When holes in Nd(OH)2Cl (space group P21/m) is calculated with r2SCAN with spin–orbit coupling, the thermopower at 600 K for a doping level of 1e+18 cm⁻³ is 716 μV/K, the thermopower at 600 K for a doping level of 1e+19 cm⁻³ is 518 μV/K, the thermopower at 600 K for a doping level of 1e+20 cm⁻³ is 327 μV/K and the thermopower at 600 K for a doping level of 1e+21 cm⁻³ is 167 μV/K.
When VY2O5 (space group C2/c) (at 300 K) is calculated with r2SCAN+U, the isochoric heat capacity per unit volume is 2.30 MJ/(m³ K).
When OsSb2 (space group Pnnm) (at 300 K) is calculated with r2SCAN, the ω at 50% κ_ph accumulation is 79 cm⁻¹ and the ω at 90% κ_ph accumulation is 158 cm⁻¹.
When n-type carriers in ScLaS3 (space group Pnma) is calculated with r2SCAN with spin–orbit coupling, the thermopower at 900 K for a doping level of 1e+18 cm⁻³ is -763 μV/K, the thermopower at 900 K for a doping level of 1e+19 cm⁻³ is -565 μV/K, the thermopower at 900 K for a doping level of 1e+20 cm⁻³ is -368 μV/K and the thermopower at 900 K for a doping level of 1e+21 cm⁻³ is -178 μV/K.
When n-type carriers in In2S3 (space group I41md) is calculated with r2SCAN with spin–orbit coupling, the thermopower at 300 K for a doping level of 1e+18 cm⁻³ is -343 μV/K, the thermopower at 300 K for a doping level of 1e+19 cm⁻³ is -160 μV/K and the thermopower at 300 K for a doping level of 1e+20 cm⁻³ is -46 μV/K.
When ordered Hf0.5Zr0.5O2 (space group I41md) is calculated with r2SCAN (remark: signs depend on the cell's orientation), the second-order NLO tensor element d33 is 0.06 pm/V and the second-order NLO tensor element d31 is 0.04 pm/V.
When ScSbSe3 (space group R3m) is calculated with r2SCAN+rVV10, the upper limit of the phonon spectrum is 286 cm⁻¹, the highest zone-center longitudinal optical phonon frequency is 286 cm⁻¹, the average phonon frequency is 139 cm⁻¹, the Debye temperature from the first moment of the phonon density of states is 266 K, the largest gap in the phonon spectrum is 0 cm⁻¹ and the zero-point vibrational energy (ZPVE) is 25.8 meV/atom.
We ran r2SCAN on Ca3GeS4 (space group Pmm2) and found that its 44 component of the elastic stiffness tensor in Voigt notation is 26.4 GPa, its 55 component of the elastic stiffness tensor in Voigt notation is 51.8 GPa and its 66 component of the elastic stiffness tensor in Voigt notation is 29.7 GPa.
When n-type carriers in Al3ScC3 (space group P63/mmc) is calculated with r2SCAN with spin–orbit coupling (remark: The undoped crystal's own electrons and holes change the coefficient by 10 μV/K or more up to 10¹⁹ per cm³ at 600 K and up to 10²⁰ at 900 K, and the second set's often at heavier doping and lower temperature too. Those values hang on the gap, and on giving electrons and holes the same relaxation time. r2SCAN usually makes a gap too narrow. HSE06 gives these bands a gap of 0.74 eV), the thermopower at 600 K for a doping level of 1e+18 cm⁻³ is -99 μV/K, the thermopower at 600 K for a doping level of 1e+19 cm⁻³ is -325 μV/K, the thermopower at 600 K for a doping level of 1e+20 cm⁻³ is -213 μV/K and the thermopower at 600 K for a doping level of 1e+21 cm⁻³ is -74 μV/K.
When holes in NH4La(SO4)2 (space group P21/m) is calculated with HSE06 with spin–orbit coupling (remark: The holes are so heavy that they may hop rather than move in bands, which the calculation assumes), the largest ratio of power factor to scattering time at 300 K is 7.0 ×10¹⁰ W/(m K² s), the largest ratio of power factor to scattering time at 600 K is 9.3 ×10¹⁰ W/(m K² s) and the largest ratio of power factor to scattering time at 900 K is 10 ×10¹⁰ W/(m K² s).
When BaB2S4 (space group Cc) is calculated with r2SCAN, the upper limit of the phonon spectrum is 916 cm⁻¹, the highest zone-center longitudinal optical phonon frequency is 916 cm⁻¹, the average phonon frequency is 345 cm⁻¹, the Debye temperature from the first moment of the phonon density of states is 662 K, the largest gap in the phonon spectrum is 132 cm⁻¹ and the zero-point vibrational energy (ZPVE) is 64.2 meV/atom.
When n-type carriers in K3BAs2 (space group C2/c) is calculated with HSE06 with spin–orbit coupling, the thermopower at 900 K for a doping level of 1e+18 cm⁻³ is -684 μV/K, the thermopower at 900 K for a doping level of 1e+19 cm⁻³ is -486 μV/K, the thermopower at 900 K for a doping level of 1e+20 cm⁻³ is -291 μV/K and the thermopower at 900 K for a doping level of 1e+21 cm⁻³ is -107 μV/K.
We ran r2SCAN on Sn2CaO5 (space group P-1) (at 600 K) and found that its 50% quantile of the κ_L-weighted phonon frequency distribution for a 100 nm grain size is 86 cm⁻¹ and its 90% quantile of the κ_L-weighted phonon frequency distribution for a 100 nm grain size is 351 cm⁻¹.
We ran r2SCAN+U on ZnNi3O7 (space group R-3) (at 600 K) and found that its 50% quantile of the κ_L-weighted phonon frequency distribution for a 100 nm grain size is 85 cm⁻¹ and its 90% quantile of the κ_L-weighted phonon frequency distribution for a 100 nm grain size is 275 cm⁻¹.
We ran r2SCAN+U on CoAs2O4 (space group P42/m) (at 300 K) and found that its 3rd-order/2nd-order force ratio in percent for thermal displacements with classical statistics is 16, its percentage share of four-phonon interactions in the scattering of heat-conducting phonons is 12 and its coherences' conductivity κ_C as a percentage of total lattice thermal conductivity is 8.
When Al2CaTe4 (space group P4/nbm) (at 300 K) is calculated with r2SCAN+rVV10, the median speed of heat-carrying phonons along the highest-κ direction is 1.6 km s⁻¹ and the median lifetime of the phonons responsible for heat conduction along the easiest heat-flow direction is 7.5 ps.